Computed values

DFT (r2SCAN) gives RbIrS2 (space group R3m) an inverse effective dielectric constant (1/ε∞ − 1/ε_0) for carrier cooling of 0.0274. r²SCAN+rVV10 predicts that zinc-blende ZnSe (space group F-43m) has an inverse effective dielectric constant (1/ε∞ − 1/ε_0) for carrier cooling of 0.0489. r²SCAN+rVV10 gives Na2ZnSe2 (space group Cmc21) an inverse effective dielectric constant (1/ε∞ − 1/ε_0) for carrier cooling of 0.1012. DFT (r2SCAN) predicts that NaRhS₂ (sodium rhodium sulfide) (space group R3m, #160) has an inverse effective dielectric constant (1/ε∞ − 1/ε_0) for carrier cooling of 0.0297.